Simulation summary

Task: estimate the r2SCAN meta-GGA result for ScYbAs (I4/mmm, No. 139).
Answer: net magnetization 0.2 μB per atom

Task: estimate the r2SCAN meta-GGA result for Pb2EuLi5 (P4/mmm, No. 123).
Answer: ρ 5.93 g/cm^3, energy relative to competing phases 2 meV atom⁻¹, energy of cohesion 2.41 eV per atom and DOS(E_F) 0.37 per eV per atom

Q: What does r2SCAN+U+rVV10 give for Rb3Mo2Cl9 (R3m)?
A: The ρ is 3.35 g/cm^3 and the energy relative to competing phases is -48 meV atom⁻¹.

Q: What does r2SCAN meta-GGA give for Ra2SiO4 (P3m1, No. 156)?
A: The heat of formation is -2.8 eV per atom.

Task: estimate the HSE06 hybrid DFT result for thallous perrhenate (I4_1/a, No. 88) (spin-unpolarized).
Answer: theoretical band gap 4.6 eV

Q: What does r2SCAN+rVV10 give for Cr5O9Cl6 (R3, No. 146)?
A: The theoretical minimum direct energy gap is 1.60 eV.

Q: What does r2SCAN+U+rVV10 give for RbMnTiO4 (C2/m)?
A: The volume per atom is 13 Å³/atom.

Task: estimate the GGA-PBE result for Mn2Ni3F10 (C2/m, No. 12).
Answer: net magnetization 0.5 μB per atom

Q: What does r2SCAN+rVV10 give for CsBa7Ge3Bi (Pm, No. 6)?
A: The net magnetization is 0.0 μB per atom.

Task: estimate the PBE0 result for Pb2BaF6 (P3, No. 143) (spin-unpolarized).
Answer: theoretical band gap 5.9 eV

In experiments on PbTiO3 (P4mm), the density is 7.78 g/cm³ (ceramic).
Q: What does r2SCAN+rVV10 give for tetragonal lead(II) titanate (P4mm, No. 99)?
A: The ρ is 7.96 g/cm^3, the energy relative to competing phases is -40 meV atom⁻¹ and the energy of cohesion is 5.91 eV per atom.

Q: What does r2SCAN meta-GGA give for PtPd3 (I4/mmm, No. 139)?
A: The heat of formation is 0.0 eV per atom.